Calculated properties

Crystal, Case, Theory, Remark, Nuclear quadrupole coupling constant C_Q of ²H [MHz], Quadrupolar asymmetry parameter ηQ
amorphous InGaZnO4 (a-InGaZnO4), "H atom (neighbours Zn at 1.72 Å (which has 3 O), Zn at 1.82 Å (4 O); nearest O at 2.49 and 2.65 Å) at interstitial H (charge -1; as H on metal; nearest metals Zn at 1.7 Å, Zn at 1.8 Å, Ga at 3.0 Å, Ga at 3.0 Å and Zn at 3.2 Å)", HSE06 on r2SCAN geometries, "such values missed their lab check, which had only other elements; a learned potential made the glass; usually not the lowest form at this charge", -0.033, 0.86